First-principles data

Calculations on a Ga atom (bonded to 3 C, and to O of the surface) of intact adsorbed GaEt3 on clean (001) face of HfO2 in the monoclinic phase (areal coverage of 0.95 per square nanometer) with PBEsol ΔSCF on r2SCAN+rVV10 geometries (remark: its lab check passed, but had no case like this; the surface is metastable, as it has a lower form; its calibration, in a metal, may not carry over) yield a Ga 2p3/2 BE (vs. E_vac of the adsorbate-free surface, one-point calibration to experiment) of 1121.76 eV.